Computed values

According to r²SCAN, LiBH₄S₄ [Pc] has an E_f of -0.48 eV per atom.

At the r2SCAN+rVV10 level, GdScF6 [R-3] shows an atomic volume of 15.5 Å^3/atom.

At the HSE level, Rb₂FeF₄ [I4/mmm] shows a calculated E_g^dir of 3.55 eV and a ρ of 4.06 g/cm3.

According to r²SCAN, ZrSiSb [P4/nmm] has an incompressibility of 112 GPa.

According to r2SCAN+rVV10, Fr₂ZrAs₂ [Pn3̄m] has an atomic volume of 36.6 Å^3/atom.

According to a test of r2SCAN's magnetic order (no splitting calculated), alpha-FeSO₄ has an average altermagnetic spin splitting (HSE06) of 0.000 eV.

At the r²SCAN level, TaNCl [Pmmn] shows a ρ of 6.94 g/cm3, an E_hull (compound itself excluded from the hull) of 61 meV per atom, a cohesive energy E_c of 6.05 eV per atom and a total DOS at the Fermi energy of 0.27 per eV per atom.

According to DD-r2SCANH with spin-orbit coupling, TlLaSe2 [P63/mmc] has a calculated E_gap of 2.53 eV.